Compound, Space group, Case, Functional, Remark, Result
ordered In0.2Al0.8As0.2Sb0.8, "R3m, no. 160", -, SCAN, doubtful: it includes the strain energy of another functional's geometry, enthalpy of formation -0.24 eV atom⁻¹
CoRhYP2, "I-4m2, no. 119", -, MS-PBEl, not the ground state, magnetic moment 0.26 μB/atom
InAgAuMg, "F-43m, no. 216", -, AM05, -, enthalpy of formation -0.30 eV atom⁻¹
MnTa2Ti2, "Fmmm, no. 69", -, HSE06 hybrid DFT, -, computed VBM–CBM gap 0.00 eV
ordered PtSi0.25Ge0.75, "Cm, no. 8", -, r2SCAN meta-GGA, -, atomic volume 17.1 Å³ per atom
SrNiRuGe2, I-4m2, -3% biaxial strain in the (001) plane, rMS-RPBEl, -, atomic volume 18.4 Å³ per atom
MgCaLi2Br4Cl2, "P1, no. 1", -1% uniaxial strain along [010], r2SCAN meta-GGA, -, low-frequency dielectric constant 8.5
RuLu2LiO6, "P21/c, no. 14", -, HSE06 hybrid DFT, -, average nearest-neighbor distance at the 8-coordinate Lu site 2.390 angstrom
MgCa3O4, "Cmmm, no. 65", +1.6% uniaxial strain along [001], HSE06 hybrid DFT, -, computed minimum direct band gap 5.598 eV
TiN, "P-62m, no. 189", -, TPSS, -, "near-Fermi-level density of states (DOS, window half-width ≈ 0.2 eV) 0.875 states/eV per atom"
Ir7V, "Fm-3m, no. 225", -, BEEF-vdW, -, "Poisson's ratio (Voigt–Reuss–Hill average) 0.229; longitudinal wave speed cL in a polycrystal 5.455 km/s; speed of sound (shear waves, polycrystal) 3.233 km/s; Debye temperature from elastic wave velocities 438.0 K"
SrMg2SbBi, "P3m1, no. 156", -, GGA-PBEsol, -, enthalpy of formation -0.68 eV atom⁻¹